With transition-state theory on HSE06-D3(BJ)//r2SCAN+rVV10, we obtain for the reaction Ru(acac)2(CO)2 → Ru(acac)2(CO)* + CO (Ru(acac)2(CO)2 = bis(acetylacetonato)dicarbonylruthenium) at a full inhibitor layer of (dimethylamino)trimethylsilane (bound by SiMe3(NMe2) + H* → SiC3H9* + C2H7N; 2.8 per nm²), less one molecule per cell, on amorphous SiO₂ surface bearing 4.1 OH groups per nm² (1.45 nm² slab cell, gas phase at 10 Pa) (remark: not checked against measurements; an unconfirmed saddle; crowded by its periodic images; one patch of a glass that a learned potential made; the slab has a lower form; with estimated vibrations) a log10 of the net rate per site in s⁻¹, ignoring competing reactions (150 °C) of -18.3, a log10 of the net rate per site in s⁻¹, ignoring competing reactions (250 °C) of -15.5 and a log10 of the net rate per site in s⁻¹, ignoring competing reactions (350 °C) of -13.6.
Calculations on the reaction Hf(OtBu)4 → C16H35HfO4* + H* (by C-H scission; Hf(OtBu)4 = tetrakis(tert-butoxo)hafnium) at a full inhibitor layer of 3-hexyne (bound by hexyne → C6H9* + ½ H2; 3.2 per nm²) on clean Ru(0001) (1.57 nm² slab cell, gas phase at 10 Pa) with transition-state theory on rev-vdW-DF2//r2SCAN+rVV10 (remark: not checked against measurements; an unconfirmed saddle; assumes that the H is carried off; the inhibitors move aside, over an unknown barrier; with estimated vibrations) yield a log10 of the net rate per site in s⁻¹, ignoring competing reactions (150 °C) of -23.8, a log10 of the net rate per site in s⁻¹, ignoring competing reactions (250 °C) of -20.4 and a log10 of the net rate per site in s⁻¹, ignoring competing reactions (350 °C) of -18.0.